DFT results

When N on Ge's site next to P on Ge's site in diamond-cubic Ge (Fd-3m) (at the measured lattice, charge 0) is calculated with DFT (r2SCAN) (remark: such values missed their lab check; one k-point can split like atoms by about 0.3 eV), the initial-state Ge 2p binding-energy shift from the perfect crystal (mean over 3 atoms 2.6 Å from the defect's centre) is 0.44 eV, the initial-state Ge 2p binding-energy shift from the perfect crystal (mean over 3 atoms 3.3 Å from the defect's centre) is 0.13 eV, the initial-state Ge 2p binding-energy shift from the perfect crystal (mean over 5 atoms 3.9 Å from the defect's centre) is 0.11 eV and the initial-state Ge 2p binding-energy shift from the perfect crystal (mean over 3 atoms 4.8 Å from the defect's centre) is -0.14 eV.

When the silicon atom adsorbed on the Al termination of RuAl(100) (1.4 Si atoms per nm², energetically preferred site) is calculated with rev-vdW-DF2, the largest displacement of a host atom is 0.12 Å and the strain energy of the host lattice is 0.28 eV.

We ran ωB97X-D3(BJ) on gaseous HI⁺ (doublet, cation of: hydrogen iodide) and found that its I-H distance is 1.625 Å.

We ran hybrid DFT (HSE06) on interstitial W in diamond cubic Si (Fd-3m) (charge +1, spin 1/2, about C3v symmetry, nucleus: Si with 4 Si at 2.34 to 2.38 Å and 1 W at 2.50 Å, 2.5 Å from the atom with the most spin) (remark: sensitive to the k-mesh; rough, as it's sensitive to the k-mesh; the isotropic part lacks core polarization) and found that its principal ²⁹Si hyperfine value (smallest in size) is 44.8 MHz, its principal ²⁹Si hyperfine value (middle in size) is 47.4 MHz and its principal ²⁹Si hyperfine value (largest in size) is 47.4 MHz.

We ran PBEsol on rescaled r2SCAN geometries on a free-standing 1.67 nm thick (001) film of NiSi (Pnma) (24 atomic layers, both faces Si-terminated and cut 0.59 Å above the next Ni layer, 300 K, current along [100]) (remark: not checked against measurements; a slightly lower magnetic state may exist) and found that its ballistic conductance per width (Fermi level shifted by -0.2 eV) is 9.62 G₀/nm, its ballistic conductance per width (Fermi level shifted by -0.1 eV) is 10.6 G₀/nm, its ballistic conductance per width (Fermi level shifted by +0.1 eV) is 10.3 G₀/nm and its ballistic conductance per width (Fermi level shifted by +0.2 eV) is 12.0 G₀/nm.

We ran transition-state theory on ωB97M(2)//PBE0-D3(BJ) on the gas-phase reaction Hf(NEt2)4 + H2S → Hf(NEt2)3(SH) + HNEt2 (remark: not checked against measurements; the barrier from the reactants' complex may be much higher) and found that its log10 of the rate per molecule in s⁻¹ under 100 Pa of the co-reactant (200 °C) is 0.4, its log10 of the rate per molecule in s⁻¹ under 100 Pa of the co-reactant (300 °C) is 0.6 and its log10 of the rate per molecule in s⁻¹ under 100 Pa of the co-reactant (400 °C) is 0.7.

When gaseous GaBr3(py)⁻ (doublet, anion of: tribromo(pyridine)gallium) is calculated with ωB97X-D3(BJ), the Hirshfeld charge on the Ga atom is 0.37 e, the Hirshfeld charge on each Br atom is -0.30 e, the Hirshfeld charge on the pyridine ligand is -0.46 e, the Hirshfeld spin population on the Ga atom is 0.02, the Hirshfeld spin population on each Br atom is 0.00 and the Hirshfeld spin population on the pyridine ligand is 0.97.

We ran DD-r2SCAN on a Si-for-Hf substitution paired with a Si-for-Hf substitution in ferroelectric orthorhombic HfO2 (most stable geometry for each charge state) (remark: not checked against measurements) and found that its relaxation volume (charge -2, Fermi level at the valence band top) is 10.0 Å³, its relaxation volume (charge -2, Fermi level at the conduction band bottom) is 6.3 Å³, its slope of the formation energy with tensile biaxial strain in the (001) plane (charge -2, Fermi level at the valence band top) is -216 meV/% and its slope of the formation energy with tensile strain under uniaxial stress along [100] (charge -2, Fermi level at the valence band top) is -74 meV/%.

When an Al atom (in AlCl; bonded to Cl, and to 4 Mo of the surface) of reacted AlCl3 (split into AlCl (on Mo) and 2 × Cl (on Mo)) on clean Mo(110) surface (at a coverage of 0.89/nm²) is calculated with PBEsol ΔSCF on r2SCAN+rVV10 geometries (remark: its lab check passed, but had no case like this; its calibration, in a metal, may not carry over; other products may be lower), the core-level Al 2p3/2 binding energy (from the Fermi level, calibrated to one measured line) is 72.59 eV.

When gaseous TaCl5 is calculated with ωB97X-D3(BJ), the dipole moment is 0.00 D.

We ran B3LYP-D4/C-PCM on the transition state in the aqueous cleavage of the Si-O bond of Si(CH3)3-OSiH3 (a cluster model of a low-k organosilicate) by water (helped by F⁻) (3 further explicit waters, etchant at 1 mol/L, direct path with no adduct; at this point: Si-O forms, Si-O breaks and H transfer) and found that its Si-O distance (bond to the leaving group) is 2.293 Å, its magnitude of the imaginary frequency is 122 cm-1, its Si-O distance (forming bond) is 1.817 Å and its angle between the forming bond and the bond to the leaving group is 176 degrees.

When Al on N's site in wurtzite AlN (P63mc) (charge -1, spin 1/2, about Cs symmetry, nucleus: Al with 4 N at 1.86 to 1.90 Å, 4.84 Å from the atom with the most spin, mean of 2 alike) is calculated with r2SCAN on HSE06 geometries, the quadrupole coupling eQVzz/h of ²⁷Al is 2.73 MHz and the net spin on the atom (in its Voronoi cell) is 0.008 electrons.